Simulation summary

ScInS3 (space group I4_1/amd, No. 141) by r2SCAN+rVV10 -> bulk modulus 60 GPa
MgCdSn2P4 (space group I-4, No. 82), (100) surface plane by DFT-r2SCAN -> ionization energy 5.16 eV
ScAl3N4 (space group Amm2, No. 38) by r2SCANh -> computed least direct gap 4.41 eV, density 3.33 g/cm³, energy above competing phases 208 meV/atom
chalcopyrite AgInS2 by DFT-r2SCAN -> energy of formation -0.58 eV/atom